DFT results

amorphous indium gallium zinc oxide with an atomic ratio of In:Ga:Zn = 5:1:6, O atom (bonded to 1 In and 3 Zn; 3.92 Å from the defect) at interstitial H (charge +1; as a hydroxyl; nearest metals Zn at 2.5 Å, Zn at 2.5 Å, Zn at 2.5 Å, Zn at 2.6 Å and Zn at 2.8 Å)
functional: r2SCAN
remark: such values missed their lab check; a learned potential made the glass; includes a lasting rearrangement of the glass
¹⁷O quadrupole coupling C_Q (eQV_zz/h): 1.31 MHz
quadrupolar asymmetry parameter ηQ: 0.74

amorphous In-Ga-O with In:Ga = 1:5, O atom (neighbours Ga at 1.88 Å (which has 4 O), Ga at 1.89 Å (4 O), Ga at 1.98 Å (4 O); 2.21 Å from the defect) at an O vacancy (charge +2; the missing O was bonded to 1 In and 2 Ga; nearest metals Ga at 2.1 Å, Ga at 2.4 Å, In at 2.5 Å, Ga at 3.6 Å and Ga at 3.6 Å)
functional: LAK on r2SCAN geometries
remark: such values missed their lab check; a learned potential made the glass; includes a lasting rearrangement of the glass
¹⁷O quadrupole coupling C_Q (eQV_zz/h): 6.72 MHz
quadrupolar asymmetry parameter ηQ: 0.43

amorphous indium gallium zinc oxide with an atomic ratio of In:Ga:Zn = 2:1:3, O atom (bonded to 2 In and 1 Ga at 1.84 to 2.31 Å), defect-free, melt-quenched sample 6
functional: HSE06 on r2SCAN geometries
remark: such values missed their lab check; a learned potential made the glass; the sign means little, as η is near 1
¹⁷O quadrupole coupling C_Q (eQV_zz/h): -5.16 MHz

amorphous In-Ga oxide (In:Ga = 3:1), O atom (bonded to 4 In at 2.07 to 2.32 Å), defect-free, quenched sample 6
functional: HSE06 on r2SCAN geometries
remark: such values missed their lab check; a learned potential made the glass; the sign means little, as η is near 1
¹⁷O quadrupole coupling C_Q (eQV_zz/h): 1.95 MHz

amorphous In-Ga-O with In:Ga = 1:2, O atom (bonded to 2 In and 1 Ga; 3.20 Å from the defect) at interstitial H (charge +1; as a hydroxyl; nearest metals Ga at 2.5 Å, In at 2.9 Å, In at 2.9 Å, Ga at 3.0 Å and Ga at 3.2 Å)
functional: r2SCAN
remark: such values missed their lab check; a learned potential made the glass; the structure isn't a minimum in HSE06
¹⁷O quadrupole coupling C_Q (eQV_zz/h): 5.70 MHz
quadrupolar asymmetry parameter ηQ: 0.07

amorphous indium gallium zinc oxide with an atomic ratio of In:Ga:Zn = 1:4:1, O atom (bonded to 1 In and 3 Ga; 3.07 Å from the defect) at an O vacancy holding one H (charge +1; as H on metal; the missing O was bonded to 1 In, 1 Ga and 1 Zn; nearest metals Ga at 1.9 Å, In at 2.1 Å, Zn at 2.2 Å, Ga at 3.5 Å and Zn at 3.6 Å)
functional: r2SCAN
remark: such values missed their lab check; a learned potential made the glass
¹⁷O quadrupole coupling C_Q (eQV_zz/h): 2.89 MHz
quadrupolar asymmetry parameter ηQ: 0.26

amorphous indium gallium zinc oxide with an atomic ratio of In:Ga:Zn = 2:1:2, O atom (bonded to 2 In and 1 Ga; 3.61 Å from the defect) at an O vacancy with one H 2.2 Å away (charge -1; as H on metal; the missing O was bonded to 2 In and 1 Zn; the metals nearest to the vacant site are Zn at 1.7 Å, In at 2.0 Å, In at 2.4 Å, Zn at 2.9 Å and Ga at 3.5 Å)
functional: HSE06 on r2SCAN geometries
remark: such values missed their lab check; a learned potential made the glass; metals trap two of the electrons, and in HSE06 such forms are almost never as stable as charge +1
¹⁷O quadrupole coupling C_Q (eQV_zz/h): 4.93 MHz

amorphous indium gallium zinc oxide with an atomic ratio of In:Ga:Zn = 1:3:6, O atom (bonded to 2 Ga and 2 Zn; 2.83 Å from the defect) at interstitial H (charge -1; as H on metal; nearest metals Zn at 1.7 Å, Ga at 1.9 Å, Zn at 2.1 Å, Ga at 2.4 Å and Zn at 2.9 Å)
functional: r2SCAN
remark: such values missed their lab check; a learned potential made the glass; usually not the lowest form at this charge
¹⁷O quadrupole coupling C_Q (eQV_zz/h): -3.65 MHz
quadrupolar asymmetry parameter ηQ: 0.72

amorphous In-Ga oxide (In:Ga = 2:1), O atom (bonded to 2 In and 1 Ga; 2.70 Å from the defect) at interstitial H (charge -1; as H on metal; nearest metals Ga at 1.6 Å, In at 2.3 Å, In at 2.9 Å, In at 3.5 Å and In at 3.6 Å)
functional: r2SCAN
remark: such values missed their lab check; a learned potential made the glass; usually not the lowest form at this charge; includes a lasting rearrangement of the glass
¹⁷O quadrupole coupling C_Q (eQV_zz/h): 5.70 MHz
quadrupolar asymmetry parameter ηQ: 0.37

amorphous Ga-Zn-O with Ga:Zn = 1:1, O atom (bonded to 2 Ga and 2 Zn; 3.78 Å from the defect) at interstitial H (charge +1; as a hydroxyl; nearest metals Zn at 2.5 Å, Ga at 2.5 Å, Ga at 2.5 Å, Ga at 2.6 Å and Zn at 2.8 Å)
functional: HSE06 on r2SCAN geometries
remark: such values missed their lab check; a learned potential made the glass; includes a lasting rearrangement of the glass
¹⁷O quadrupole coupling C_Q (eQV_zz/h): 2.34 MHz

amorphous In-Ga-Zn oxide (In:Ga:Zn = 2:3:1), O atom (bonded to 2 Ga; 2.88 Å from the defect) at an O vacancy holding one H (charge +1; as H on metal; the missing O was bonded to 2 In, 1 Ga and 1 Zn; nearest metals Ga at 2.1 Å, In at 2.2 Å, Zn at 2.3 Å, In at 2.9 Å and Ga at 3.5 Å)
functional: LAK on r2SCAN geometries
remark: such values missed their lab check; a learned potential made the glass
¹⁷O quadrupole coupling C_Q (eQV_zz/h): -4.58 MHz

amorphous In-Zn-O with In:Zn = 2:1, O atom (bonded to 3 In at 2.07 to 2.20 Å), defect-free, melt-quenched sample 5
functional: r2SCAN
remark: such values missed their lab check; a learned potential made the glass; the sign means little, as η is near 1
¹⁷O quadrupole coupling C_Q (eQV_zz/h): -3.25 MHz
quadrupolar asymmetry parameter ηQ: 0.97